DFT results

Task: estimate the HISS result for H interstitial in 1:3:6 (In:Ga:Zn) amorphous In-Ga-Zn oxide (154-atom sample no. 5, Fermi level at the conduction band minimum, against ½H2) (remark: a learned potential made the glass; not checked against measurements).
Answer: formation energy at the most stable site in charge state +1 -0.84 eV and defect formation energy at the lowest-energy site (q = -1, only the hydride counted for q = -1) -0.13 eV

Task: estimate the HSE06 (relaxed in HSE06) result for interstitial H in a-InGaZnO4 cooled at a rate of 3 K ps⁻¹ (168-atom sample no. 1, Fermi level at the conduction band minimum, against ½H2) (remark: a learned potential made the glass; not checked against measurements; includes a lasting rearrangement of the glass).
Answer: ΔE_f of OH adjacent to two trapped electrons at its lowest-energy site (q = -1) 0.21 eV

Task: estimate the DFT-HSE06 result for interstitial H in amorphous In-Ga-Zn oxide (In:Ga:Zn = 2:1:1) (171-atom sample no. 5, Fermi level at the conduction band minimum, against ½H2) (remark: a learned potential made the glass; not checked against measurements).
Answer: formation energy at the most stable site in charge state +1 -1.43 eV and defect formation energy at the lowest-energy site (q = -1, only the hydride counted for q = -1) 0.90 eV

Q: What does DD-PBE0 give for interstitial H in amorphous In-Ga oxide (In:Ga = 1:1) (180-atom sample no. 4, Fermi level at the conduction band minimum, against ½H2) (remark: a learned potential made the glass; not checked against measurements; includes a lasting rearrangement of the glass)?
A: The ΔE_f of OH adjacent to two trapped electrons at its lowest-energy site (q = -1) is -0.99 eV.

Task: estimate the HISS result for H interstitial in 3:1:1 (In:Ga:Zn) amorphous In-Ga-Zn oxide (168-atom sample no. 2, Fermi level at the conduction band minimum, against ½H2) (remark: a learned potential made the glass; not checked against measurements).
Answer: formation energy at the most stable site in charge state +1 -1.03 eV and defect formation energy at the lowest-energy site (q = -1, only the hydride counted for q = -1) 0.65 eV

Task: estimate the HISS result for H_i defect in amorphous Ga-Zn oxide, cation ratio Ga:Zn = 5:1 (174-atom sample no. 7, Fermi level at the conduction band minimum, against ½H2) (remark: a learned potential made the glass; not checked against measurements).
Answer: formation energy at the most stable site in charge state +1 0.39 eV and defect formation energy at the lowest-energy site (q = -1, only the hydride counted for q = -1) 0.20 eV

Task: estimate the HSE06 (relaxed in HSE06) result for interstitial H in amorphous In-Ga-Zn oxide (In:Ga:Zn = 10:1:1) (177-atom sample no. 7, Fermi level at the conduction band minimum, against ½H2) (remark: a learned potential made the glass; not checked against measurements).
Answer: defect formation energy at the lowest-energy site (q = -1, only the hydride counted for q = -1) 0.49 eV

Q: What does HISS give for oxygen vacancy in amorphous In–Ga–O (In:Ga = 2:1) (180-atom sample no. 1, Fermi level at the conduction band minimum, against ½O2) (remark: a learned potential made the glass; not checked against measurements)?
A: The formation energy at the most stable site in charge state +2 is 2.65 eV and the formation energy at the most stable site in charge state 0 is 2.80 eV.

Task: estimate the DFT-HSE06 result for H_i defect in amorphous In-Zn oxide, cation ratio In:Zn = 5:1 (174-atom sample no. 3, Fermi level at the conduction band minimum, against ½H2) (remark: a learned potential made the glass; not checked against measurements).
Answer: formation energy at the most stable site in charge state +1 -1.70 eV and defect formation energy at the lowest-energy site (q = -1, only the hydride counted for q = -1) 0.82 eV

Q: What does DFT-HSE06 give for an O vacancy in amorphous In-Ga-Zn oxide (In:Ga:Zn = 4:1:1) (174-atom sample no. 2, Fermi level at the conduction band minimum, against ½O2) (remark: a learned potential made the glass; not checked against measurements)?
A: The formation energy at the most stable site in charge state 0 is 2.36 eV.

Q: What does HISS give for V_O in amorphous In-Ga-Zn-O (In:Ga:Zn = 1:3:2 at. ratio) (168-atom sample no. 7, Fermi level at the conduction band minimum, against ½O2) (remark: a learned potential made the glass; not checked against measurements)?
A: The formation energy at the most stable site in charge state +2 is 4.32 eV and the formation energy at the most stable site in charge state 0 is 2.74 eV.

Task: estimate the DFT-HSE06 result for H_i defect in amorphous In-Ga oxide, cation ratio In:Ga = 1:5 (180-atom sample no. 2, Fermi level at the conduction band minimum, against ½H2) (remark: a learned potential made the glass; not checked against measurements).
Answer: formation energy at the most stable site in charge state +1 -0.46 eV and defect formation energy at the lowest-energy site (q = -1, only the hydride counted for q = -1) 0.38 eV

Q: What does DD-PBE0 give for H_i defect in amorphous Ga-Zn oxide, cation ratio Ga:Zn = 1:1 (mean over samples, Fermi level at the conduction band minimum, against ½H2) (remark: a learned potential made the glass; not checked against measurements)?
A: The formation energy at the most stable site in charge state +1 is 0.07 eV and the defect formation energy at the lowest-energy site (q = -1, only the hydride counted for q = -1) is -0.50 eV.

Task: estimate the DFT-HSE06 result for H interstitial in 1:2:1 (In:Ga:Zn) amorphous In-Ga-Zn oxide (171-atom sample no. 2, Fermi level at the conduction band minimum, against ½H2) (remark: a learned potential made the glass; not checked against measurements).
Answer: formation energy at the most stable site in charge state +1 -0.98 eV and defect formation energy at the lowest-energy site (q = -1, only the hydride counted for q = -1) 0.59 eV

Q: What does HISS give for H interstitial defect in amorphous In2O3 (180-atom sample no. 6, Fermi level at the conduction band minimum, against ½H2) (remark: a learned potential made the glass; not checked against measurements)?
A: The formation energy at the most stable site in charge state +1 is -1.19 eV and the defect formation energy at the lowest-energy site (q = -1, only the hydride counted for q = -1) is 0.47 eV.

Q: What does HISS give for H interstitial in 2:1:3 (In:Ga:Zn) amorphous In-Ga-Zn oxide (mean over samples, Fermi level at the conduction band minimum, against ½H2) (remark: a learned potential made the glass; not checked against measurements)?
A: The formation energy at the most stable site in charge state +1 is -1.00 eV and the defect formation energy at the lowest-energy site (q = -1, only the hydride counted for q = -1) is 0.36 eV.

Q: What does HSE06 (relaxed in HSE06) give for H_i defect in amorphous In-Zn oxide, cation ratio In:Zn = 2:1 (168-atom sample no. 5, Fermi level at the conduction band minimum, against ½H2) (remark: a learned potential made the glass; not checked against measurements; includes a lasting rearrangement of the glass)?
A: The ΔE_f of OH adjacent to two trapped electrons at its lowest-energy site (q = -1) is 0.23 eV.

Task: estimate the HSE06 (relaxed in HSE06) result for V_O in amorphous In-Ga-Zn-O (In:Ga:Zn = 5:1:6 at. ratio) (162-atom sample no. 6, Fermi level at the conduction band minimum, against ½O2) (remark: a learned potential made the glass; not checked against measurements).
Answer: formation energy at the most stable site in charge state +2 2.21 eV and formation energy at the most stable site in charge state 0 2.46 eV

Q: What does DFT-HSE06 give for H_i defect in amorphous In-Zn oxide, cation ratio In:Zn = 1:2 (156-atom sample no. 1, Fermi level at the conduction band minimum, against ½H2) (remark: a learned potential made the glass; not checked against measurements; includes a lasting rearrangement of the glass)?
A: The ΔE_f of OH adjacent to two trapped electrons at its lowest-energy site (q = -1) is 0.63 eV.

Task: estimate the DFT-HSE06 result for H_i defect in amorphous In-Zn oxide, cation ratio In:Zn = 1:3 (mean over samples, Fermi level at the conduction band minimum, against ½H2) (remark: a learned potential made the glass; not checked against measurements).
Answer: formation energy at the most stable site in charge state +1 -1.35 eV and defect formation energy at the lowest-energy site (q = -1, only the hydride counted for q = -1) 1.04 eV

Q: What does HISS give for H interstitial in 3:2:1 (In:Ga:Zn) amorphous In-Ga-Zn oxide (174-atom sample no. 4, Fermi level at the conduction band minimum, against ½H2) (remark: a learned potential made the glass; not checked against measurements)?
A: The formation energy at the most stable site in charge state +1 is -1.06 eV, the defect formation energy at the lowest-energy site (q = -1, only the hydride counted for q = -1) is 0.31 eV and the ΔE_f of OH adjacent to two trapped electrons at its lowest-energy site (q = -1) is 0.02 eV.

Q: What does DFT-HSE06 give for H interstitial in 4:1:1 (In:Ga:Sn) amorphous In-Ga-Sn oxide (155-atom sample no. 1, Fermi level at the conduction band minimum, against ½H2) (remark: a learned potential made the glass; not checked against measurements)?
A: The formation energy at the most stable site in charge state +1 is -1.48 eV, the defect formation energy at the lowest-energy site (q = -1, only the hydride counted for q = -1) is 1.17 eV and the ΔE_f of OH adjacent to two trapped electrons at its lowest-energy site (q = -1) is 0.03 eV.

Task: estimate the DD-PBE0 result for interstitial H in amorphous In-Ga-Zn oxide (In:Ga:Zn = 1:1:4) (156-atom sample no. 5, Fermi level at the conduction band minimum, against ½H2) (remark: a learned potential made the glass; not checked against measurements; includes a lasting rearrangement of the glass).
Answer: ΔE_f of OH adjacent to two trapped electrons at its lowest-energy site (q = -1) -0.26 eV

Task: estimate the HISS result for H interstitial in 5:1:3 (In:Ga:Zn) amorphous In-Ga-Zn oxide (168-atom sample no. 1, Fermi level at the conduction band minimum, against ½H2) (remark: a learned potential made the glass; not checked against measurements).
Answer: formation energy at the most stable site in charge state +1 -1.05 eV, defect formation energy at the lowest-energy site (q = -1, only the hydride counted for q = -1) 0.27 eV and ΔE_f of OH adjacent to two trapped electrons at its lowest-energy site (q = -1) 0.40 eV

Q: What does DFT-HSE06 give for H_i defect in amorphous Ga-Zn oxide, cation ratio Ga:Zn = 1:5 (150-atom sample no. 7, Fermi level at the conduction band minimum, against ½H2) (remark: a learned potential made the glass; not checked against measurements; includes a lasting rearrangement of the glass)?
A: The ΔE_f of OH adjacent to two trapped electrons at its lowest-energy site (q = -1) is -0.08 eV.

Task: estimate the DD-PBE0 result for H interstitial in 2:2:1 (In:Ga:Zn) amorphous In-Ga-Zn oxide (mean over samples, Fermi level at the conduction band minimum, against ½H2) (remark: a learned potential made the glass; not checked against measurements).
Answer: formation energy at the most stable site in charge state +1 -0.69 eV and defect formation energy at the lowest-energy site (q = -1, only the hydride counted for q = -1) 0.15 eV

Q: What does HISS give for H interstitial in 2:1:2 (In:Ga:Zn) amorphous In-Ga-Zn oxide (161-atom sample no. 5, Fermi level at the conduction band minimum, against ½H2) (remark: a learned potential made the glass; not checked against measurements; the trap may ionise in a larger cell; includes a lasting rearrangement of the glass)?
A: The ΔE_f of OH adjacent to two trapped electrons at its lowest-energy site (q = -1) is 0.26 eV.

Q: What does DFT-HSE06 give for H interstitial defect in amorphous Ga2O3 (180-atom sample no. 4, Fermi level at the conduction band minimum, against ½H2) (remark: a learned potential made the glass; not checked against measurements)?
A: The formation energy at the most stable site in charge state +1 is -0.07 eV and the defect formation energy at the lowest-energy site (q = -1, only the hydride counted for q = -1) is -0.21 eV.

Q: What does DFT-r2SCAN give for H_i defect in amorphous In-Ga oxide, cation ratio In:Ga = 1:2 (180-atom sample no. 4, Fermi level at the conduction band minimum, against ½H2) (remark: a learned potential made the glass; not checked against measurements)?
A: The formation energy at the most stable site in charge state +1 is -1.19 eV and the defect formation energy at the lowest-energy site (q = -1, only the hydride counted for q = -1) is 0.74 eV.

Q: What does HSE06 (relaxed in HSE06) give for V_O in amorphous In-Ga-Zn-O (In:Ga:Zn = 2:3:1 at. ratio) (mean over samples, Fermi level at the conduction band minimum, against ½O2) (remark: a learned potential made the glass; not checked against measurements)?
A: The formation energy at the most stable site in charge state +2 is 2.20 eV and the formation energy at the most stable site in charge state 0 is 2.46 eV.

Q: What does DD-PBE0 give for V_O in amorphous In-Ga-Zn-O (In:Ga:Zn = 3:1:2 at. ratio) (168-atom sample no. 1, Fermi level at the conduction band minimum, against ½O2) (remark: a learned potential made the glass; not checked against measurements)?
A: The formation energy at the most stable site in charge state 0 is 2.48 eV.

Q: What does DD-PBE0 give for H interstitial in 1:1:2 (In:Ga:Zn) amorphous In-Ga-Zn oxide (162-atom sample no. 7, Fermi level at the conduction band minimum, against ½H2) (remark: a learned potential made the glass; not checked against measurements)?
A: The defect formation energy at the lowest-energy site (q = -1, only the hydride counted for q = -1) is 0.10 eV.